[r²SCAN+rVV10] cesium hafnium bromide (P6_3mc): formation enthalpy = -1.92 eV atom⁻¹; vs experiment: Cs2HfBr6 (Fm-3m): formation enthalpy = -1793 kJ/mol, or -2.065 eV/atom (298 K)
[HSEsol] CsNbI4Cl2 (C2/m): formation enthalpy = -1.07 eV atom⁻¹